amorphous InGaZnO4 cooled from the melt at 270 K/ps, O atom (of a hydroxyl; neighbours In at 2.12 Å (which has 5 O), Zn at 2.17 Å (5 O), In at 2.37 Å (6 O); H at 0.973 Å; 0.97 Å from the defect) at interstitial H (charge +1; as a hydroxyl; nearest metals Ga at 2.6 Å, Zn at 2.7 Å, In at 2.7 Å, In at 3.0 Å and In at 3.0 Å), 1 eV broadening, energies calibrated against the measured ZnO peak; r²SCAN with a full core hole (remark: such values missed their lab check; a learned potential made the glass; includes a lasting rearrangement of the glass); onset of the O K-edge absorption (where the cross-section reaches 0.25 Mb): 533.10 eV; centroid of the O K-edge absorption (over 528 to 548 eV): 539.43 eV; peak energy of the O K-edge absorption (1st of 3 peaks): 536.5 eV; peak energy of the O K-edge absorption (2nd of 3 peaks): 541.3 eV; peak energy of the O K-edge absorption (3rd of 3 peaks): 544.9 eV
decomposition of adsorbed Mo(N(CH3)2)4 to adsorbed Mo(CH3NCH2)(N(CH3)2)3 and adsorbed H on molybdenum (321) precovered with 5.4 aluminum atoms per square nanometer, 1.67 nm² of surface per periodic cell; r²SCAN+rVV10//rev-vdW-DF2 (remark: the same calculation in rev-vdW-DF2 missed its lab check on clean surfaces' barriers; the clean surface was searched harder than the layer); energy of the transition state less that on the clean surface, both relative to the gas: 1.46 eV